Simulation summary

## AlRu₃Nb₂ (Cmmm)
r2SCAN meta-GGA results
formation energy from the elements: -0.52 eV atom⁻¹

## Sc₂MgTe₄ (R3̄m)
BEEF-vdW results
formation energy from the elements: -1.06 eV atom⁻¹

## Pt₄LaBa (F4̄3m)
r2SCAN meta-GGA results
formation energy from the elements: -0.98 eV atom⁻¹

## HgRb₂F₆ (Fm3̄m)
PET-MAD-S 1.6 (machine-learned potential) results
formation energy from the elements: -1.98 eV atom⁻¹